DFT results

Hg4CdMgS6 [Cm, No. 8]; PET-MAD-S 1.6 (machine-learned potential); enthalpy of formation -0.57 eV per atom